We ran DFT-PBEsol on RuCoAl (I4mm) and found that its isotropic aggregate VS is 3.544 km/s and its Debye characteristic temperature from elastic data is 509.1 K.
When Zn2HfGeO6 (R3) is calculated with DFT-PBEsol, the isotropic aggregate VS is 3.541 km/s and the Debye characteristic temperature from elastic data is 538.5 K.
When Ta2NbCr3N6 (P31m) is calculated with PET-OMat-S (machine-learned potential), the isotropic aggregate VS is 2.254 km/s and the Debye characteristic temperature from elastic data is 331.8 K.
We ran PET-OMat-S (machine-learned potential) on NiPt2Pd3Si3 (Amm2) and found that its isotropic aggregate VS is 1.667 km/s and its Debye characteristic temperature from elastic data is 233.5 K.
When Cd2Zn2SiGeS8 (C2/m) is calculated with PET-MAD-S 1.6+D3(BJ) (machine-learned potential), the isotropic aggregate VS is 2.473 km/s and the Debye characteristic temperature from elastic data is 307.9 K.
We ran DFT-PBEsol on Mg2CdZnS2O2 (Pm) and found that its isotropic aggregate VS is 2.445 km/s and its Debye characteristic temperature from elastic data is 319.5 K.
When CoNiPt2 (I4/mmm) is calculated with MACE-MPA-0 (machine-learned potential), the isotropic aggregate VS is 2.517 km/s and the Debye characteristic temperature from elastic data is 352.4 K.
When ordered Si0.75Ge2.25N4 (P1) is calculated with PET-OMat-S (machine-learned potential) (remark: doubtful: the cell isn't fully relaxed), the isotropic aggregate VS is 4.569 km/s and the Debye characteristic temperature from elastic data is 657.0 K.
We ran PET-OMat-S+D3(BJ) (machine-learned potential) on Ca2TiMn2O8 (C2/m) and found that its isotropic aggregate VS is 3.846 km/s and its Debye characteristic temperature from elastic data is 559.4 K.
When YScInN3 (Pmmm) is calculated with MACE-MPA-0 (machine-learned potential), the isotropic aggregate VS is 4.360 km/s and the Debye characteristic temperature from elastic data is 609.8 K.
When TiGe2O6 (C2) is calculated with rigid-ion Morse (force field), the isotropic aggregate VS is 2.518 km/s and the Debye characteristic temperature from elastic data is 306.4 K.
We ran MACE-MPA-0+D3(BJ) (machine-learned potential) on In3Al3Sb4As2 (Cm) and found that its isotropic aggregate VS is 2.068 km/s and its Debye characteristic temperature from elastic data is 223.5 K.